Calculated properties

We ran GGA-PBEsol on KScGa₈ (space group C2/m) and found that its average nearest-neighbor distance at the 20-coordinate K site is 3.535 Å.